Simulation summary

orthorhombic yttrium aluminum nitride (YAlN2) in #33 by HSE06 with spin-orbit coupling where it matters, over all directions -> conduction-band effective mass 0.85 m₀
orthorhombic scandium aluminum nitride (ScAlN2) in #33 by HSE06 with spin-orbit coupling where it matters, over all directions -> conduction-band effective mass 1.33 m₀
triclinic barium gallium oxide (Ba3Ga4O9) in #2 by HSE06 with spin-orbit coupling where it matters, over all directions -> conduction-band effective mass 0.39 m₀
Ba2InNbO6 in Fm-3m by r2SCAN, without spin-orbit coupling, over all directions -> conduction-band effective mass 2.50 m₀
rhombohedral aluminum monoselenide in #160 by r2SCAN, without spin-orbit coupling, over all directions -> conduction-band effective mass 0.55 m₀
double perovskite strontium nickel molybdate in #87 by r2SCAN+U+rVV10, without spin-orbit coupling, over all directions -> conduction-band effective mass 3.01 m₀
HgGa2S2 in R-3m by r2SCAN, over all directions -> conduction-band effective mass 0.30 m₀
tetragonal lanthanum vanadate in #141 by r2SCAN+rVV10 -> conduction-band effective mass 1.28 m₀